DFT (r2SCAN) gives interstitial O in amorphous InGaZnO4 of low density (4.75 g/cm³) (charge -2, as an oxide ion, with O bonded to Ga at 1.84 Å, Ga at 1.86 Å, Zn at 2.03 Å) (remark: a learned potential made the glass) a highest harmonic wavenumber of the defect's atoms, with the host held of 670 cm-1 and a Bader charge of that O of -1.32 e.